First-principles data

| crystal | symmetry | method | remark | result | measured |
|---|---|---|---|---|---|
| hexagonal Ga3AlN4 | #186 | hybrid DFT (HSE06) | - | κ_lat (a axis, 300 K, HSE06 BTE) 139.41 W/(m·K); κ_lat along the b axis at room temperature from the phonon Boltzmann equation in HSE06 139.41 W/(m·K); BTE-predicted c-direction phonon thermal conductivity κ_ph at room temperature in HSE06 143.79 W/(m·K); κ-weighted median phonon MFP (HSE06, BTE, 300 K) 683.8 nm; Tr(κ_L)/3 of the isotope-pure crystal at room temperature from the phonon Boltzmann equation with HSE06 150.95 W/(m·K); proportion of heat-carrying phonon scattering due to 4-phonon interactions at room temperature (Peierls-Boltzmann equation, HSE06 hybrid functional) 2.7 % | - |
| hexagonal Al5C3N | #194 | hybrid DFT (HSE06) | - | κ_lat (a axis, 300 K, HSE06 BTE) 17.93 W/(m·K); κ_lat along the b axis at room temperature from the phonon Boltzmann equation in HSE06 17.93 W/(m·K); BTE-predicted c-direction phonon thermal conductivity κ_ph at room temperature in HSE06 16.36 W/(m·K); κ-weighted median phonon MFP (HSE06, BTE, 300 K) 33.1 nm; Tr(κ_L)/3 of the isotope-pure crystal at room temperature from the phonon Boltzmann equation with HSE06 17.47 W/(m·K); proportion of heat-carrying phonon scattering due to 4-phonon interactions at room temperature (Peierls-Boltzmann equation, HSE06 hybrid functional) 4.4 % | - |
| cubic Mg6TiO8 | #225 | hybrid DFT (HSE06) | - | κ_lat (a axis, 300 K, HSE06 BTE) 11.57 W/(m·K); κ_lat along the b axis at room temperature from the phonon Boltzmann equation in HSE06 11.57 W/(m·K); BTE-predicted c-direction phonon thermal conductivity κ_ph at room temperature in HSE06 11.57 W/(m·K); κ-weighted median phonon MFP (HSE06, BTE, 300 K) 40.8 nm; Tr(κ_L)/3 of the isotope-pure crystal at room temperature from the phonon Boltzmann equation with HSE06 11.82 W/(m·K); proportion of heat-carrying phonon scattering due to 4-phonon interactions at room temperature (Peierls-Boltzmann equation, HSE06 hybrid functional) 4.4 % | - |
| InGa3O6 | Cm | hybrid DFT (HSE06) | - | κ_lat (a axis, 300 K, HSE06 BTE) 2.59 W/(m·K); κ_lat along the b axis at room temperature from the phonon Boltzmann equation in HSE06 4.29 W/(m·K); BTE-predicted c-direction phonon thermal conductivity κ_ph at room temperature in HSE06 1.90 W/(m·K); κ-weighted median phonon MFP (HSE06, BTE, 300 K) 7.5 nm; Tr(κ_L)/3 of the isotope-pure crystal at room temperature from the phonon Boltzmann equation with HSE06 3.01 W/(m·K); proportion of heat-carrying phonon scattering due to 4-phonon interactions at room temperature (Peierls-Boltzmann equation, HSE06 hybrid functional) 16.6 % | - |
| Mg2SiO4 | P-3m1 | hybrid DFT (HSE06) | - | κ_lat (a axis, 300 K, HSE06 BTE) 5.09 W/(m·K); κ_lat along the b axis at room temperature from the phonon Boltzmann equation in HSE06 5.09 W/(m·K); BTE-predicted c-direction phonon thermal conductivity κ_ph at room temperature in HSE06 12.83 W/(m·K); κ-weighted median phonon MFP (HSE06, BTE, 300 K) 15.3 nm; Tr(κ_L)/3 of the isotope-pure crystal at room temperature from the phonon Boltzmann equation with HSE06 7.83 W/(m·K); proportion of heat-carrying phonon scattering due to 4-phonon interactions at room temperature (Peierls-Boltzmann equation, HSE06 hybrid functional) 8.0 % | Mg2SiO4 (forsterite, Pnma): thermal conductivity = 3.3 W/(m K) (ceramic), thermal conductivity = 5.573 W/(m K) |
| tetragonal MgBeS2 | #92 | hybrid DFT (HSE06) | - | κ_lat (a axis, 300 K, HSE06 BTE) 11.40 W/(m·K); κ_lat along the b axis at room temperature from the phonon Boltzmann equation in HSE06 11.40 W/(m·K); BTE-predicted c-direction phonon thermal conductivity κ_ph at room temperature in HSE06 16.84 W/(m·K); κ-weighted median phonon MFP (HSE06, BTE, 300 K) 83.3 nm; Tr(κ_L)/3 of the isotope-pure crystal at room temperature from the phonon Boltzmann equation with HSE06 13.50 W/(m·K); proportion of heat-carrying phonon scattering due to 4-phonon interactions at room temperature (Peierls-Boltzmann equation, HSE06 hybrid functional) 7.5 % | - |
| scheelite-type hafnium germanate | - | hybrid DFT (HSE06) | - | κ_lat (a axis, 300 K, HSE06 BTE) 13.75 W/(m·K); κ_lat along the b axis at room temperature from the phonon Boltzmann equation in HSE06 13.75 W/(m·K); BTE-predicted c-direction phonon thermal conductivity κ_ph at room temperature in HSE06 9.59 W/(m·K); κ-weighted median phonon MFP (HSE06, BTE, 300 K) 55.3 nm; Tr(κ_L)/3 of the isotope-pure crystal at room temperature from the phonon Boltzmann equation with HSE06 12.48 W/(m·K); proportion of heat-carrying phonon scattering due to 4-phonon interactions at room temperature (Peierls-Boltzmann equation, HSE06 hybrid functional) 2.1 % | - |
| tetragonal Mg6ZnVO8 | #123 | hybrid DFT (HSE06) | without scattering by spins | κ_lat (a axis, 300 K, HSE06 BTE) 23.31 W/(m·K); κ_lat along the b axis at room temperature from the phonon Boltzmann equation in HSE06 23.31 W/(m·K); BTE-predicted c-direction phonon thermal conductivity κ_ph at room temperature in HSE06 20.03 W/(m·K); Tr(κ_L)/3 of the isotope-pure crystal at room temperature from the phonon Boltzmann equation with HSE06 22.90 W/(m·K); HSE06 BTE lattice thermal conductivity κ_L in the best-conducting direction at room temperature 23.31 W/(m·K) | - |
| triclinic GeV2O6 | #2 | hybrid DFT (HSE06) | without scattering by spins | κ_lat (a axis, 300 K, HSE06 BTE) 18.82 W/(m·K); κ_lat along the b axis at room temperature from the phonon Boltzmann equation in HSE06 9.02 W/(m·K); BTE-predicted c-direction phonon thermal conductivity κ_ph at room temperature in HSE06 10.63 W/(m·K); Tr(κ_L)/3 of the isotope-pure crystal at room temperature from the phonon Boltzmann equation with HSE06 12.84 W/(m·K); HSE06 BTE lattice thermal conductivity κ_L in the best-conducting direction at room temperature 19.21 W/(m·K) | - |
| triclinic CuSnF6 | #2 | hybrid DFT (HSE06) | without scattering by spins | κ_lat (a axis, 300 K, HSE06 BTE) 3.02 W/(m·K); κ_lat along the b axis at room temperature from the phonon Boltzmann equation in HSE06 2.23 W/(m·K); BTE-predicted c-direction phonon thermal conductivity κ_ph at room temperature in HSE06 3.67 W/(m·K); Tr(κ_L)/3 of the isotope-pure crystal at room temperature from the phonon Boltzmann equation with HSE06 2.83 W/(m·K); HSE06 BTE lattice thermal conductivity κ_L in the best-conducting direction at room temperature 3.69 W/(m·K) | - |
| hexagonal KYHf3CN4 | #186 | hybrid DFT (HSE06) | - | κ_lat (a axis, 300 K, HSE06 BTE) 21.37 W/(m·K); κ_lat along the b axis at room temperature from the phonon Boltzmann equation in HSE06 21.37 W/(m·K); BTE-predicted c-direction phonon thermal conductivity κ_ph at room temperature in HSE06 3.38 W/(m·K); κ-weighted median phonon MFP (HSE06, BTE, 300 K) 29.1 nm; Tr(κ_L)/3 of the isotope-pure crystal at room temperature from the phonon Boltzmann equation with HSE06 15.81 W/(m·K); proportion of heat-carrying phonon scattering due to 4-phonon interactions at room temperature (Peierls-Boltzmann equation, HSE06 hybrid functional) 7.7 % | - |
| tetragonal TiGeO4 | #109 | hybrid DFT (HSE06) | - | κ_lat (a axis, 300 K, HSE06 BTE) 8.67 W/(m·K); κ_lat along the b axis at room temperature from the phonon Boltzmann equation in HSE06 8.67 W/(m·K); BTE-predicted c-direction phonon thermal conductivity κ_ph at room temperature in HSE06 8.28 W/(m·K); κ-weighted median phonon MFP (HSE06, BTE, 300 K) 12.8 nm; Tr(κ_L)/3 of the isotope-pure crystal at room temperature from the phonon Boltzmann equation with HSE06 8.61 W/(m·K); proportion of heat-carrying phonon scattering due to 4-phonon interactions at room temperature (Peierls-Boltzmann equation, HSE06 hybrid functional) 12.8 % | - |
| tetragonal B4As3P | #121 | hybrid DFT (HSE06) | - | κ_lat (a axis, 300 K, HSE06 BTE) 361.70 W/(m·K); κ_lat along the b axis at room temperature from the phonon Boltzmann equation in HSE06 361.70 W/(m·K); BTE-predicted c-direction phonon thermal conductivity κ_ph at room temperature in HSE06 253.10 W/(m·K); κ-weighted median phonon MFP (HSE06, BTE, 300 K) 693.9 nm; Tr(κ_L)/3 of the isotope-pure crystal at room temperature from the phonon Boltzmann equation with HSE06 342.55 W/(m·K); proportion of heat-carrying phonon scattering due to 4-phonon interactions at room temperature (Peierls-Boltzmann equation, HSE06 hybrid functional) 6.0 % | - |
| NiGeO3 | R-3 | hybrid DFT (HSE06) | without scattering by spins | κ_lat (a axis, 300 K, HSE06 BTE) 17.63 W/(m·K); κ_lat along the b axis at room temperature from the phonon Boltzmann equation in HSE06 17.63 W/(m·K); BTE-predicted c-direction phonon thermal conductivity κ_ph at room temperature in HSE06 15.58 W/(m·K); Tr(κ_L)/3 of the isotope-pure crystal at room temperature from the phonon Boltzmann equation with HSE06 17.32 W/(m·K); HSE06 BTE lattice thermal conductivity κ_L in the best-conducting direction at room temperature 17.63 W/(m·K) | - |
| Si2ON2 | Cmc21 | hybrid DFT (HSE06) | - | κ_lat (a axis, 300 K, HSE06 BTE) 76.67 W/(m·K); κ_lat along the b axis at room temperature from the phonon Boltzmann equation in HSE06 98.58 W/(m·K); BTE-predicted c-direction phonon thermal conductivity κ_ph at room temperature in HSE06 99.00 W/(m·K); κ-weighted median phonon MFP (HSE06, BTE, 300 K) 229.5 nm; Tr(κ_L)/3 of the isotope-pure crystal at room temperature from the phonon Boltzmann equation with HSE06 92.89 W/(m·K); proportion of heat-carrying phonon scattering due to 4-phonon interactions at room temperature (Peierls-Boltzmann equation, HSE06 hybrid functional) 5.0 % | - |
| tetragonal MgHgS2 | #115 | hybrid DFT (HSE06) | - | κ_lat (a axis, 300 K, HSE06 BTE) 4.15 W/(m·K); κ_lat along the b axis at room temperature from the phonon Boltzmann equation in HSE06 4.15 W/(m·K); BTE-predicted c-direction phonon thermal conductivity κ_ph at room temperature in HSE06 2.26 W/(m·K); κ-weighted median phonon MFP (HSE06, BTE, 300 K) 13.6 nm; Tr(κ_L)/3 of the isotope-pure crystal at room temperature from the phonon Boltzmann equation with HSE06 3.57 W/(m·K); proportion of heat-carrying phonon scattering due to 4-phonon interactions at room temperature (Peierls-Boltzmann equation, HSE06 hybrid functional) 26.1 % | - |
| Y2HfO5 | Cmcm | hybrid DFT (HSE06) | - | κ_lat (a axis, 300 K, HSE06 BTE) 11.99 W/(m·K); κ_lat along the b axis at room temperature from the phonon Boltzmann equation in HSE06 8.10 W/(m·K); BTE-predicted c-direction phonon thermal conductivity κ_ph at room temperature in HSE06 12.78 W/(m·K); κ-weighted median phonon MFP (HSE06, BTE, 300 K) 61.3 nm; Tr(κ_L)/3 of the isotope-pure crystal at room temperature from the phonon Boltzmann equation with HSE06 10.98 W/(m·K); proportion of heat-carrying phonon scattering due to 4-phonon interactions at room temperature (Peierls-Boltzmann equation, HSE06 hybrid functional) 4.7 % | - |
| La2W2O9 | P-1 | hybrid DFT (HSE06) | - | κ_lat (a axis, 300 K, HSE06 BTE) 2.15 W/(m·K); κ_lat along the b axis at room temperature from the phonon Boltzmann equation in HSE06 1.74 W/(m·K); BTE-predicted c-direction phonon thermal conductivity κ_ph at room temperature in HSE06 1.87 W/(m·K); κ-weighted median phonon MFP (HSE06, BTE, 300 K) 13.4 nm; Tr(κ_L)/3 of the isotope-pure crystal at room temperature from the phonon Boltzmann equation with HSE06 1.96 W/(m·K); proportion of heat-carrying phonon scattering due to 4-phonon interactions at room temperature (Peierls-Boltzmann equation, HSE06 hybrid functional) 6.1 % | - |
| monoclinic Al2Ge2O7 | #15 | hybrid DFT (HSE06) | - | κ_lat (a axis, 300 K, HSE06 BTE) 12.61 W/(m·K); κ_lat along the b axis at room temperature from the phonon Boltzmann equation in HSE06 13.49 W/(m·K); BTE-predicted c-direction phonon thermal conductivity κ_ph at room temperature in HSE06 13.42 W/(m·K); κ-weighted median phonon MFP (HSE06, BTE, 300 K) 118.1 nm; Tr(κ_L)/3 of the isotope-pure crystal at room temperature from the phonon Boltzmann equation with HSE06 13.27 W/(m·K); proportion of heat-carrying phonon scattering due to 4-phonon interactions at room temperature (Peierls-Boltzmann equation, HSE06 hybrid functional) 9.0 % | - |
| orthorhombic magnesium metasilicate (MgSiO3) | #60 | hybrid DFT (HSE06) | - | κ_lat (a axis, 300 K, HSE06 BTE) 2.97 W/(m·K); κ_lat along the b axis at room temperature from the phonon Boltzmann equation in HSE06 3.13 W/(m·K); BTE-predicted c-direction phonon thermal conductivity κ_ph at room temperature in HSE06 7.52 W/(m·K); κ-weighted median phonon MFP (HSE06, BTE, 300 K) 8.1 nm; Tr(κ_L)/3 of the isotope-pure crystal at room temperature from the phonon Boltzmann equation with HSE06 4.64 W/(m·K); proportion of heat-carrying phonon scattering due to 4-phonon interactions at room temperature (Peierls-Boltzmann equation, HSE06 hybrid functional) 10.3 % | MgSiO3 (enstatite, Pbca): thermal conductivity = 4.5 W/(m K) (298 K, average of literature measurements, mostly 20-35 C), thermal conductivity = 4.34 W/(m K) (293 K) |
| monoclinic lithium orthotantalate (Li3TaO4) | #13 | hybrid DFT (HSE06) | - | κ_lat (a axis, 300 K, HSE06 BTE) 2.04 W/(m·K); κ_lat along the b axis at room temperature from the phonon Boltzmann equation in HSE06 2.35 W/(m·K); BTE-predicted c-direction phonon thermal conductivity κ_ph at room temperature in HSE06 3.02 W/(m·K); κ-weighted median phonon MFP (HSE06, BTE, 300 K) 25.1 nm; Tr(κ_L)/3 of the isotope-pure crystal at room temperature from the phonon Boltzmann equation with HSE06 2.50 W/(m·K); 4-phonon to total scattering rate ratio τ_4ph⁻¹/τ_tot⁻¹ for heat-carrying modes at room temperature (HSE06) 10 % | - |
| hexagonal magnesium sulphide (MgS) | #186 | hybrid DFT (HSE06) | - | κ_lat (a axis, 300 K, HSE06 BTE) 32.46 W/(m·K); κ_lat along the b axis at room temperature from the phonon Boltzmann equation in HSE06 32.46 W/(m·K); BTE-predicted c-direction phonon thermal conductivity κ_ph at room temperature in HSE06 27.81 W/(m·K); κ-weighted median phonon MFP (HSE06, BTE, 300 K) 63.5 nm; Tr(κ_L)/3 of the isotope-pure crystal at room temperature from the phonon Boltzmann equation with HSE06 32.67 W/(m·K); proportion of heat-carrying phonon scattering due to 4-phonon interactions at room temperature (Peierls-Boltzmann equation, HSE06 hybrid functional) 11.8 % | - |
| Ba3SrGa3Al3O12Te | P1 | hybrid DFT (HSE06) | - | κ_lat (a axis, 300 K, HSE06 BTE) 1.23 W/(m·K); κ_lat along the b axis at room temperature from the phonon Boltzmann equation in HSE06 1.21 W/(m·K); BTE-predicted c-direction phonon thermal conductivity κ_ph at room temperature in HSE06 1.24 W/(m·K); κ-weighted median phonon MFP (HSE06, BTE, 300 K) 35.2 nm; Tr(κ_L)/3 of the isotope-pure crystal at room temperature from the phonon Boltzmann equation with HSE06 1.26 W/(m·K); proportion of heat-carrying phonon scattering due to 4-phonon interactions at room temperature (Peierls-Boltzmann equation, HSE06 hybrid functional) 12.9 % | - |
| GaSi3C3N | Pm | hybrid DFT (HSE06) | - | κ_lat (a axis, 300 K, HSE06 BTE) 153.97 W/(m·K); κ_lat along the b axis at room temperature from the phonon Boltzmann equation in HSE06 199.63 W/(m·K); BTE-predicted c-direction phonon thermal conductivity κ_ph at room temperature in HSE06 154.22 W/(m·K); κ-weighted median phonon MFP (HSE06, BTE, 300 K) 898.1 nm; Tr(κ_L)/3 of the isotope-pure crystal at room temperature from the phonon Boltzmann equation with HSE06 181.85 W/(m·K); proportion of heat-carrying phonon scattering due to 4-phonon interactions at room temperature (Peierls-Boltzmann equation, HSE06 hybrid functional) 1.7 % | - |
| LiTa3O8 | C2/c | hybrid DFT (HSE06) | - | κ_lat (a axis, 300 K, HSE06 BTE) 2.53 W/(m·K); κ_lat along the b axis at room temperature from the phonon Boltzmann equation in HSE06 2.52 W/(m·K); BTE-predicted c-direction phonon thermal conductivity κ_ph at room temperature in HSE06 3.41 W/(m·K); κ-weighted median phonon MFP (HSE06, BTE, 300 K) 17.1 nm; Tr(κ_L)/3 of the isotope-pure crystal at room temperature from the phonon Boltzmann equation with HSE06 2.82 W/(m·K); proportion of heat-carrying phonon scattering due to 4-phonon interactions at room temperature (Peierls-Boltzmann equation, HSE06 hybrid functional) 10.5 % | - |
| MnPdPt2O6 | P2/m | hybrid DFT (HSE06) | without scattering by spins | κ_lat (a axis, 300 K, HSE06 BTE) 25.09 W/(m·K); κ_lat along the b axis at room temperature from the phonon Boltzmann equation in HSE06 34.15 W/(m·K); BTE-predicted c-direction phonon thermal conductivity κ_ph at room temperature in HSE06 22.88 W/(m·K); Tr(κ_L)/3 of the isotope-pure crystal at room temperature from the phonon Boltzmann equation with HSE06 28.27 W/(m·K); HSE06 BTE lattice thermal conductivity κ_L in the best-conducting direction at room temperature 34.15 W/(m·K) | - |
| tetragonal BaAu2SnTe4 | #114 | hybrid DFT (HSE06) | - | κ_lat (a axis, 300 K, HSE06 BTE) 0.33 W/(m·K); κ_lat along the b axis at room temperature from the phonon Boltzmann equation in HSE06 0.33 W/(m·K); BTE-predicted c-direction phonon thermal conductivity κ_ph at room temperature in HSE06 0.17 W/(m·K); κ-weighted median phonon MFP (HSE06, BTE, 300 K) 4.6 nm; Tr(κ_L)/3 of the isotope-pure crystal at room temperature from the phonon Boltzmann equation with HSE06 0.28 W/(m·K); proportion of heat-carrying phonon scattering due to 4-phonon interactions at room temperature (Peierls-Boltzmann equation, HSE06 hybrid functional) 25.6 % | - |
| RbMn4O8 | C2/m | hybrid DFT (HSE06) | without scattering by spins | κ_lat (a axis, 300 K, HSE06 BTE) 11.42 W/(m·K); κ_lat along the b axis at room temperature from the phonon Boltzmann equation in HSE06 13.59 W/(m·K); BTE-predicted c-direction phonon thermal conductivity κ_ph at room temperature in HSE06 3.00 W/(m·K); Tr(κ_L)/3 of the isotope-pure crystal at room temperature from the phonon Boltzmann equation with HSE06 8.77 W/(m·K); HSE06 BTE lattice thermal conductivity κ_L in the best-conducting direction at room temperature 13.59 W/(m·K) | - |
| monoclinic Rb3Ca2VMo2O12 | #9 | hybrid DFT (HSE06) | - | κ_lat (a axis, 300 K, HSE06 BTE) 0.71 W/(m·K); κ_lat along the b axis at room temperature from the phonon Boltzmann equation in HSE06 0.67 W/(m·K); BTE-predicted c-direction phonon thermal conductivity κ_ph at room temperature in HSE06 0.83 W/(m·K); κ-weighted median phonon MFP (HSE06, BTE, 300 K) 10.0 nm; Tr(κ_L)/3 of the isotope-pure crystal at room temperature from the phonon Boltzmann equation with HSE06 0.75 W/(m·K); proportion of heat-carrying phonon scattering due to 4-phonon interactions at room temperature (Peierls-Boltzmann equation, HSE06 hybrid functional) 22.8 % | - |
| monoclinic BeAl4S7 | #9 | hybrid DFT (HSE06) | - | κ_lat (a axis, 300 K, HSE06 BTE) 10.63 W/(m·K); κ_lat along the b axis at room temperature from the phonon Boltzmann equation in HSE06 10.66 W/(m·K); BTE-predicted c-direction phonon thermal conductivity κ_ph at room temperature in HSE06 10.90 W/(m·K); κ-weighted median phonon MFP (HSE06, BTE, 300 K) 167.2 nm; Tr(κ_L)/3 of the isotope-pure crystal at room temperature from the phonon Boltzmann equation with HSE06 10.82 W/(m·K); proportion of heat-carrying phonon scattering due to 4-phonon interactions at room temperature (Peierls-Boltzmann equation, HSE06 hybrid functional) 7.2 % | - |
| monoclinic SnW2O8 | #13 | hybrid DFT (HSE06) | - | κ_lat (a axis, 300 K, HSE06 BTE) 9.85 W/(m·K); κ_lat along the b axis at room temperature from the phonon Boltzmann equation in HSE06 7.64 W/(m·K); BTE-predicted c-direction phonon thermal conductivity κ_ph at room temperature in HSE06 10.22 W/(m·K); κ-weighted median phonon MFP (HSE06, BTE, 300 K) 94.6 nm; Tr(κ_L)/3 of the isotope-pure crystal at room temperature from the phonon Boltzmann equation with HSE06 8.94 W/(m·K); proportion of heat-carrying phonon scattering due to 4-phonon interactions at room temperature (Peierls-Boltzmann equation, HSE06 hybrid functional) 3.8 % | - |
| Sc4In2O9 | P-3c1 | hybrid DFT (HSE06) | - | κ_lat (a axis, 300 K, HSE06 BTE) 9.04 W/(m·K); κ_lat along the b axis at room temperature from the phonon Boltzmann equation in HSE06 9.04 W/(m·K); BTE-predicted c-direction phonon thermal conductivity κ_ph at room temperature in HSE06 9.70 W/(m·K); κ-weighted median phonon MFP (HSE06, BTE, 300 K) 99.2 nm; Tr(κ_L)/3 of the isotope-pure crystal at room temperature from the phonon Boltzmann equation with HSE06 9.32 W/(m·K); proportion of heat-carrying phonon scattering due to 4-phonon interactions at room temperature (Peierls-Boltzmann equation, HSE06 hybrid functional) 3.6 % | - |